First-principles data

According to r2SCAN with HSE06 band edges, a S_{F} center in tilasite (CaMg(AsO4)F) (in the growth environment that most promotes this defect) (remark: further charges may be stable) has a ΔHf (EF = E_VBM + Eg/2) of 4.19 eV. According to r2SCAN meta-GGA, a neutral S vacancy in La3CrWO6S3 [P63/m] (S-rich) has an unrelaxed E_form of 2.85 eV and a change in total magnetization of 0.0 Bohr magnetons. According to r2SCAN+U, the (001) surface of Ca2GaMoO6 [P21/c] (ending in half a plane of Ca2O2 over 2 O) has an outward displacement of the outermost Ca atoms relative to the slab centre of -0.32 Å and an outward displacement of the outermost O atoms relative to the slab centre of -0.08 Å. At the r2SCAN meta-GGA level, Y in dilute solid solution in NbP [I41md, No. 109] (remark: it replaces Nb; with a chemical potential of -2.11 eV for the replaced atom) shows a heat of solution with respect to the pure elemental solute of -0.94 eV. According to HSE06 hybrid DFT, the TlCdBr3 (001) surface [Pnma, No. 62] (top layer Br, then Tl, from the bulk band edges) has an E_vac − E_VBM of 6.6 eV. According to r2SCAN meta-GGA, a neutral V_{Cu} center in YCu4In [F-43m, No. 216] (Cu-rich growth conditions) has a ΔEf of 1.2 eV. According to r2SCAN meta-GGA, the CsNa2BO3 (110) surface [Pmmn, No. 59] (top layer a half layer of Cs, then Na) has a surface energy γ of 0.4 J m⁻². At the r2SCAN+rVV10 with HSE06 band edges level, F on S's site in WS2 [P-6m2] (site 2h at 1/3 2/3 0.08) shows a PL band width W(300 K) for electron capture by the +1 state of 0.34 eV. According to r2SCAN with HSE06 band edges, a H_{i} center in TlPt2Se3 [P-3m1, No. 164] (in the growth environment that most promotes this defect) has a ΔHf (EF = E_VBM + Eg/2) of 1.80 eV. According to r2SCAN meta-GGA, the Ir_La + La_Ir antisite pair in La3Ir2 [R-3, No. 148] (charge: 0) has an energy required to interchange two atoms on nearby lattice sites of 2.34 eV. According to r2SCAN with HSE06 band edges, a Ca_{i} center in Ca2Ge3O8 [C2/m, No. 12] (in the growth environment that most promotes this defect) (remark: further charges may be stable) has a formation energy E_f of the defect with charge +2 for a Fermi level at the top of the valence band of -2.36 eV. According to HSE06 hybrid DFT, the MgMn(CO3)2 (10-11) surface [R-3, No. 148] (top layer a half layer of MgO2, then CO, from the bulk band edges) has an E_vac − E_VBM of 6.9 eV. At the r2SCAN+rVV10 with HSE06 band edges level, a Sn_{As} center in Ba2AsSe3Br [Pnma, No. 62] shows a (0/−1) acceptor level above the valence band of 0.86 eV and a (0/−1) acceptor level below the conduction band of 1.73 eV. At the r2SCAN meta-GGA level, the Cu12Sb3AsS16 (010) surface [Amm2, No. 38] (top layer a half layer of Cu8S8, then Cu4Sb3AsS8) shows an electron work function of 5.3 eV. According to HSE06 hybrid DFT, a Zr_{Sc} center in ScOCl [Pmmn, No. 59] has a (+1/0) donor level above the valence band of 4.93 eV, a (+1/0) donor level below the conduction band of 1.07 eV, a (0/−1) acceptor level above the valence band of 5.61 eV and a (0/−1) acceptor level below the conduction band of 0.39 eV. According to HSE06 hybrid DFT, the (210) surface of Mg3HgS4 [P-43m] (ending in half a plane of Mg over S, from the bulk band edges) has an E_vac − E_VBM of 6.8 eV. At the r2SCAN+rVV10 with HSE06 band edges level, a Te_{i} center in Cd4Te3S [Pmn21, No. 31] shows a (+2/+1) double donor level above the valence band of 0.13 eV, a (+2/+1) double donor level below the conduction band of 1.51 eV, a (+1/0) donor level above the valence band of 0.56 eV and a (+1/0) donor level below the conduction band of 1.08 eV. According to HSE06 hybrid DFT, the (V_{O} + Y_{Ge}) complex in alpha-quartz GeO2 has a M_tot (q = +1) of 0 Bohr magnetons. According to r2SCAN meta-GGA, the BaRh2Ge2 (103) surface [I4/mmm, No. 139] (top layer Rh, then Ge) has an electron work function of 3.5 eV. According to r2SCAN+U, the rock-salt MnO (110) surface (top layer MnO, then MnO) has an outward displacement of the outermost O atoms relative to the slab centre of -0.09 Å and an outward displacement of the outermost Mn atoms relative to the slab centre of -0.11 Å. According to r2SCAN with HSE06 band edges, a F_{Se} center in Cu2ZnGeSe2S2 [Pmn21, No. 31] (in the growth environment that most promotes this defect) has a formation energy E_f of the defect with charge +1 for a Fermi level at the top of the valence band of 0.76 eV, a formation energy E_f of the defect with charge 0 for a Fermi level at the top of the valence band of 1.79 eV and a formation energy E_f of the defect with charge -1 for a Fermi level at the top of the valence band of 2.36 eV. According to r2SCAN+rVV10, the BiCuSe2 (102) surface [Pnma, No. 62] (top layer Se, then 2 Cu) has a half the trace of the surface stress tensor (tensile positive) of -0.1 N/m. According to r2SCAN meta-GGA, the CaGeO3 wollastonite (01-1) surface [P-1, No. 2] (top layer O, then O and O) has an offset of occupied surface levels above the VB edge of 1.42 eV, an empty surface state depth below EC of 0.39 eV and a half the trace of the surface stress tensor (tensile positive) of 0.2 N/m. According to r2SCAN with HSE06 band edges, a Mn_{Cu} center in sulvanite-type Cu3VSe4 has a number of unpaired electrons in the +1 charge state of 5, a number of unpaired electrons in the 0 charge state of 4 and a number of unpaired electrons in the -1 charge state of 3.